Computed values

formula  symmetry  case  method  remark  result
α-Al2O3  R-3c  Ga on Al's site next to interstitial O, in its lowest form at each charge  HSE06 hybrid DFT  the supercell may bias an open shell's anisotropy; not checked against measurements  lowest principal elastic dipole moment at charge +1 and E_F = E_v (positive sign: defect expands the lattice) 14.3 eV; intermediate principal value of the force dipole tensor (elastic dipole, positive for dilation of the crystal) in the +1 charge state, E_F at the valence band top 17.0 eV; largest elastic dipole eigenvalue at charge +1, Fermi energy at the valence-band maximum (positive if the lattice expands) 29.0 eV
monoclinic hafnium oxide  -  (v_O–Sc_Hf) defect complex, lowest-energy structure taken separately for each charge  DD-r2SCAN  not checked against measurements  lowest principal elastic dipole moment at charge +1 and E_F = E_v (positive sign: defect expands the lattice) -5.3 eV; intermediate principal value of the force dipole tensor (elastic dipole, positive for dilation of the crystal) in the +1 charge state, E_F at the valence band top -0.5 eV; largest elastic dipole eigenvalue at charge +1, Fermi energy at the valence-band maximum (positive if the lattice expands) 2.3 eV
diamond (carbon)  -  Hf_C, lowest-energy structure taken separately for each charge  HSE06 hybrid DFT  -  lowest principal elastic dipole moment at charge +1 and E_F = E_v (positive sign: defect expands the lattice) 26.2 eV; intermediate principal value of the force dipole tensor (elastic dipole, positive for dilation of the crystal) in the +1 charge state, E_F at the valence band top 47.7 eV; largest elastic dipole eigenvalue at charge +1, Fermi energy at the valence-band maximum (positive if the lattice expands) 62.8 eV
4H-SiC  P63mc  Si on C's site next to interstitial C, in its lowest form at each charge  r2SCAN meta-GGA  not checked against measurements  lowest principal value of the force dipole tensor at defect charge q = 0 (positive when it dilates the crystal) 14.0 eV; median of the three elastic dipole tensor eigenvalues for the defect with charge 0 (positive when the crystal tends to expand) 31.2 eV; maximum eigenvalue of the elastic dipole tensor P_ij for q = 0 (positive = expansive) 56.2 eV
HfZrO4  Pc  N on O's site next to Sr on Hf's site, an ordered alloy, in its lowest form at each charge  HSE06 hybrid DFT  not checked against measurements  lowest principal elastic dipole moment at charge +1 and E_F = E_v (positive sign: defect expands the lattice) 14.0 eV; intermediate principal value of the force dipole tensor (elastic dipole, positive for dilation of the crystal) in the +1 charge state, E_F at the valence band top 17.9 eV; largest elastic dipole eigenvalue at charge +1, Fermi energy at the valence-band maximum (positive if the lattice expands) 27.0 eV
GaAs (gallium arsenide)  -  (Zn_Ga–N_As) defect complex, lowest-energy structure taken separately for each charge  r2SCAN meta-GGA  -  lowest principal elastic dipole moment at charge -1 and E_F = E_v (positive sign: defect expands the lattice) -14.1 eV; intermediate principal value of the force dipole tensor (elastic dipole, positive for dilation of the crystal) in the -1 charge state, E_F at the valence band top -14.1 eV; largest elastic dipole eigenvalue at charge -1, Fermi energy at the valence-band maximum (positive if the lattice expands) -12.9 eV
GaP (gallium phosphide)  -  (v_Ga–S_P) defect complex, lowest-energy structure taken separately for each charge  DD-r2SCAN  the spin is unsure; not checked against measurements  lowest principal value of the force dipole tensor at defect charge q = 0 (positive when it dilates the crystal) -7.0 eV; median of the three elastic dipole tensor eigenvalues for the defect with charge 0 (positive when the crystal tends to expand) -7.0 eV; maximum eigenvalue of the elastic dipole tensor P_ij for q = 0 (positive = expansive) 1.1 eV
MgO  Fm-3m  Ti on Mg's site next to interstitial H, in its lowest form at each charge  r2SCAN meta-GGA  the supercell may bias an open shell's anisotropy; not checked against measurements  lowest principal elastic dipole moment at charge -1 and E_F = E_v (positive sign: defect expands the lattice) 11.7 eV; intermediate principal value of the force dipole tensor (elastic dipole, positive for dilation of the crystal) in the -1 charge state, E_F at the valence band top 13.8 eV; largest elastic dipole eigenvalue at charge -1, Fermi energy at the valence-band maximum (positive if the lattice expands) 13.8 eV
zircon-type hafnium silicate  -  vanadium at the Hf position, lowest-energy structure taken separately for each charge  r2SCAN meta-GGA  the supercell may bias an open shell's anisotropy; not checked against measurements  lowest principal elastic dipole moment at charge -1 and E_F = E_v (positive sign: defect expands the lattice) -5.8 eV; intermediate principal value of the force dipole tensor (elastic dipole, positive for dilation of the crystal) in the -1 charge state, E_F at the valence band top -3.3 eV; largest elastic dipole eigenvalue at charge -1, Fermi energy at the valence-band maximum (positive if the lattice expands) 1.6 eV
sinoite (disilicon dinitride oxide)  -  Cr_i, lowest-energy structure on the migration pathway  r2SCAN meta-GGA  a rival form or path lies close; the supercell may bias an open shell's anisotropy; not checked against measurements  lowest principal elastic dipole moment at charge +2 and E_F = E_v (positive sign: defect expands the lattice) -11.8 eV; intermediate principal value of the force dipole tensor (elastic dipole, positive for dilation of the crystal) in the +2 charge state, E_F at the valence band top -6.6 eV; largest elastic dipole eigenvalue at charge +2, Fermi energy at the valence-band maximum (positive if the lattice expands) -2.7 eV
Si (silicon)  -  (Cr_i–In_Si) defect complex, lowest-energy structure taken separately for each charge  r2SCAN meta-GGA  -  lowest principal elastic dipole moment at charge +1 and E_F = E_v (positive sign: defect expands the lattice) 6.7 eV; intermediate principal value of the force dipole tensor (elastic dipole, positive for dilation of the crystal) in the +1 charge state, E_F at the valence band top 10.2 eV; largest elastic dipole eigenvalue at charge +1, Fermi energy at the valence-band maximum (positive if the lattice expands) 15.0 eV
zinc-blende SiGe  -  Au_Si, atomically ordered alloy, global-minimum geometry for each charge state q  HSE06 hybrid DFT  the spin is unsure; not checked against measurements  lowest principal value of the force dipole tensor at defect charge q = 0 (positive when it dilates the crystal) -3.8 eV; median of the three elastic dipole tensor eigenvalues for the defect with charge 0 (positive when the crystal tends to expand) 1.9 eV; maximum eigenvalue of the elastic dipole tensor P_ij for q = 0 (positive = expansive) 10.3 eV
ZrSiO4  I41/amd  interstitial Cl, in the lowest form on its migration path  HSE06 hybrid DFT  a rival form or path lies close; not checked against measurements  lowest principal elastic dipole moment at charge +1 and E_F = E_v (positive sign: defect expands the lattice) 7.0 eV; intermediate principal value of the force dipole tensor (elastic dipole, positive for dilation of the crystal) in the +1 charge state, E_F at the valence band top 19.0 eV; largest elastic dipole eigenvalue at charge +1, Fermi energy at the valence-band maximum (positive if the lattice expands) 22.2 eV
diamond-cubic Ge  Fd-3m  N on Ge's site next to Si on Ge's site, in its lowest form at each charge  r2SCAN meta-GGA  -  lowest principal elastic dipole moment at charge -1 and E_F = E_v (positive sign: defect expands the lattice) -17.1 eV; intermediate principal value of the force dipole tensor (elastic dipole, positive for dilation of the crystal) in the -1 charge state, E_F at the valence band top -16.6 eV; largest elastic dipole eigenvalue at charge -1, Fermi energy at the valence-band maximum (positive if the lattice expands) 2.5 eV
alpha-calcium fluoride  -  (v_F–La_Ca) defect complex, lowest-energy structure taken separately for each charge  DD-r2SCAN  the supercell may bias an open shell's anisotropy; not checked against measurements  lowest principal elastic dipole moment at charge -1 and E_F = E_v (positive sign: defect expands the lattice) 10.8 eV; intermediate principal value of the force dipole tensor (elastic dipole, positive for dilation of the crystal) in the -1 charge state, E_F at the valence band top 10.8 eV; largest elastic dipole eigenvalue at charge -1, Fermi energy at the valence-band maximum (positive if the lattice expands) 11.8 eV
rhombohedral lanthanum aluminate  -  Mn_Al, lowest-energy structure taken separately for each charge  r2SCAN meta-GGA  rough, as the host's stress is far from linear; the supercell may bias an open shell's anisotropy; not checked against measurements  lowest principal value of the force dipole tensor at defect charge q = 0 (positive when it dilates the crystal) 4.9 eV; median of the three elastic dipole tensor eigenvalues for the defect with charge 0 (positive when the crystal tends to expand) 7.4 eV; maximum eigenvalue of the elastic dipole tensor P_ij for q = 0 (positive = expansive) 10.6 eV
CuAu-I ordered InGaAs2  P-4m2  interstitial Pt, an ordered alloy, in the lowest form on its migration path  HSE06 hybrid DFT  a rival form or path lies close; not checked against measurements  lowest principal value of the force dipole tensor at defect charge q = 0 (positive when it dilates the crystal) 5.6 eV; median of the three elastic dipole tensor eigenvalues for the defect with charge 0 (positive when the crystal tends to expand) 7.6 eV; maximum eigenvalue of the elastic dipole tensor P_ij for q = 0 (positive = expansive) 9.5 eV
alpha-quartz germanium dioxide  P3_121  (N_O–N_O) defect complex, lowest-energy structure taken separately for each charge  HSE06 hybrid DFT  not checked against measurements  lowest principal value of the force dipole tensor at defect charge q = 0 (positive when it dilates the crystal) -13.8 eV; median of the three elastic dipole tensor eigenvalues for the defect with charge 0 (positive when the crystal tends to expand) -3.9 eV; maximum eigenvalue of the elastic dipole tensor P_ij for q = 0 (positive = expansive) 4.0 eV
bixbyite indium oxide  Ia-3  (W_In–C_O) defect complex, lowest-energy structure taken separately for each charge  r2SCAN meta-GGA  not checked against measurements  lowest principal elastic dipole moment at charge +3 and E_F = E_v (positive sign: defect expands the lattice) 1.1 eV; intermediate principal value of the force dipole tensor (elastic dipole, positive for dilation of the crystal) in the +3 charge state, E_F at the valence band top 5.6 eV; largest elastic dipole eigenvalue at charge +3, Fermi energy at the valence-band maximum (positive if the lattice expands) 8.1 eV
hexagonal La2O3  P-3m1  interstitial Pt, in the lowest form on its migration path  DFT (PBEsol)  a rival form or path lies close; not checked against measurements  lowest principal elastic dipole moment at charge +2 and E_F = E_v (positive sign: defect expands the lattice) 12.2 eV; intermediate principal value of the force dipole tensor (elastic dipole, positive for dilation of the crystal) in the +2 charge state, E_F at the valence band top 13.8 eV; largest elastic dipole eigenvalue at charge +2, Fermi energy at the valence-band maximum (positive if the lattice expands) 23.1 eV
GaN (gallium nitride)  -  (Be_Ga–Be_Ga) defect complex, lowest-energy structure taken separately for each charge  DD-r2SCAN  not checked against measurements  lowest principal elastic dipole moment at charge -1 and E_F = E_v (positive sign: defect expands the lattice) -16.0 eV; intermediate principal value of the force dipole tensor (elastic dipole, positive for dilation of the crystal) in the -1 charge state, E_F at the valence band top -15.6 eV; largest elastic dipole eigenvalue at charge -1, Fermi energy at the valence-band maximum (positive if the lattice expands) -7.0 eV
CdTe (cadmium telluride)  -  (v_Te–P_Te) defect complex, lowest-energy structure taken separately for each charge  r2SCAN meta-GGA  not checked against measurements  lowest principal elastic dipole moment at charge +1 and E_F = E_v (positive sign: defect expands the lattice) 2.0 eV; intermediate principal value of the force dipole tensor (elastic dipole, positive for dilation of the crystal) in the +1 charge state, E_F at the valence band top 2.0 eV; largest elastic dipole eigenvalue at charge +1, Fermi energy at the valence-band maximum (positive if the lattice expands) 2.8 eV
bixbyite yttrium oxide  -  (Zr_Y–Ge_Y) defect complex, lowest-energy structure taken separately for each charge  r2SCAN meta-GGA  not checked against measurements  lowest principal value of the force dipole tensor at defect charge q = 0 (positive when it dilates the crystal) -7.4 eV; median of the three elastic dipole tensor eigenvalues for the defect with charge 0 (positive when the crystal tends to expand) -1.2 eV; maximum eigenvalue of the elastic dipole tensor P_ij for q = 0 (positive = expansive) -0.2 eV
quartz (silica)  P3_221  (Zr_Si–As_Si) defect complex, lowest-energy structure taken separately for each charge  HSE06 hybrid DFT  not checked against measurements  lowest principal elastic dipole moment at charge +1 and E_F = E_v (positive sign: defect expands the lattice) -2.7 eV; intermediate principal value of the force dipole tensor (elastic dipole, positive for dilation of the crystal) in the +1 charge state, E_F at the valence band top 3.6 eV; largest elastic dipole eigenvalue at charge +1, Fermi energy at the valence-band maximum (positive if the lattice expands) 9.0 eV